According to MACE-MPA-0 (machine-learned potential), CoPdB [Ima2] has a bulk modulus of 208 GPa.

At the PET-MAD-S 1.6 (machine-learned potential) level, Cd5HgS3Te3 [P3m1] shows a bulk modulus of 45 GPa.